DFT results

Formula	System	Method	Remark	Binding energy offset of the aluminum 2p3/2 photoemission peak from the substrate's own peak [eV]
bare (0001) surface of α-Al2O3	surface Al atom (bonded to 5 O; 0.7 Å below the adsorbate-free surface's top heavy atom) beside reacted AlEt3 (split into C2H5Al (on O) and 2 × C2H5 (on Al)), coverage 0.73 per nm²	PBEsol ΔSCF on r2SCAN+rVV10 geometries	its lab check passed, but had no case like this; other products may be lower	0.01
bare RuAl(110)	surface Al atom (bonded to 6 Ru and 3 Al, and to 2 O and Ru of the adsorbate; 0.1 Å below the adsorbate-free surface's top heavy atom; one of 2 alike) beside intact adsorbed RuO4, coverage 1.00 per nm²	RPBE ΔSCF on r2SCAN+rVV10 geometries	its lab check passed, but had no case like this; partly dissociated, with a bond stretched by over 18%; at best metastable, as a reacted form is lower	0.96
pristine NiAl(110)	surface Al atom (bonded to 6 Ni and 3 Al, and to N of the adsorbate; 0.2 Å above the adsorbate-free surface's top heavy atom) beside intact adsorbed SiH2(NMe2)2, coverage 1.08 per nm²	PBEsol ΔSCF on r2SCAN+rVV10 geometries	its lab check passed, but had no case like this	0.41